Computed values

1. hexagonal Nd$_5$Si$_3$C (No. 193): r²SCAN (ρλ)_max (worst transport axis) 81.8 ×10⁻¹⁶ Ω m²
2. trigonal BaPtRhO$_6$ (No. 149): r2SCAN + spin-orbit coupling MAE per unit volume 9.62 MJ/m³, MCA energy 8.2 meV per magnetic atom
3. Tm2Pd2Pb (P4/mbm): r²SCAN density of electronic states at ε$_F$ 0.53 per eV per atom
4. monoclinic TlMgTiCl$_6$ (No. 9): r2SCAN+U+rVV10 electron mass parallel to the b-axis 7.7 m_e, electron effective mass at 2° from the a axis 13 m_e, electron mass 2° off the ab-plane normal 16 m_e
5. orthorhombic MgNi$_2$Ir (No. 65): r²SCAN bare conduction-electron plasma energy E$_p$ 5.31 eV, lowest bare plasma energy over all polarisations 4.80 eV, lowest-energy plasmon 15.12 eV, quasi-static Q$_{LSPR}$ (−ε$_1$/ε$_2$) at 633 nm 0.54, solar absorptivity of the opaque material 32 %, luminous transmittance T$_{lum}$ for a 10 nm thin film 25 %
6. C11H13ClN2O (P-1): r2SCAN+rVV10 shifted to the HSE06 gap static refractive index n(0) 1.78, ε$_{inf}$ 3.18, n at 589 nm 1.84, Δn(λ → ∞) 0.420, birefringence Δn at 589 nm 0.497, V$_d$ 18
7. hexagonal CaInSn (No. 194): r²SCAN nearest-neighbour bond length d(In–Sn) 2.90 Å, nearest-neighbour bond length d(Ca–In) 3.16 Å, nearest-neighbour bond length d(Ca–Sn) 3.32 Å
8. tetragonal TiTaRh$_2$ (No. 123): r²SCAN ⟨ε$_2$^inter⟩ (800–2500 nm) 44